Simulation summary

| crystal | case | method | remark | initial-state O 1s binding energy relative to the average for oxygen in the defect-free film [eV] | ΔE_B(O 1s, initial state) with respect to the same site in the defect-free cell [eV] |
|---|---|---|---|---|---|
| a-InGaZnO4 | O atom (bonded to 1 In and 2 Ga; 2.97 Å from the defect) at an O vacancy (charge +2; the missing O was bonded to 1 In, 1 Ga and 1 Zn; nearest metals Ga at 2.1 Å, Zn at 2.1 Å, In at 2.5 Å, Ga at 3.0 Å and Zn at 3.4 Å) | r²SCAN | not checked against measurements; a learned potential made the glass; without the cell's charged background, about 0.2 eV higher per unit of positive charge; with the core hole its sign may differ | -0.14 | 0.42 |